hybrid DFT (HSE06) predicts that Ti₄NbGa₃ (space group I4/mcm, #140) has a net spin moment of 0.4 μB per atom.

r2SCAN+rVV10 predicts that the point defect In_Mo in MoO₃-II (space group P2₁/m, #11) (1 of 8 replaced) has a unit cell dimension a of 3.923 Å, a lattice parameter b of 3.689 Å, a cell parameter along the c axis of 7.089 Å, a ⟨d⟩ from the doped site to its 4 NNs of 2.091 Å and a relative change in volume per atom of 0.691 %.